At the HISS level, a tellurium-site vacancy in zinc-blende CdTe (F-43m, #216) (spin-polarized, total moment 1 μB at charge state +1 and 0 μB at charge state 0) (remark: one charge is never the lowest (negative U); this method missed its lab check) shows a transition level above valence band (+1/0) of 0.90 eV and a transition level below conduction band (+1/0) of 0.94 eV.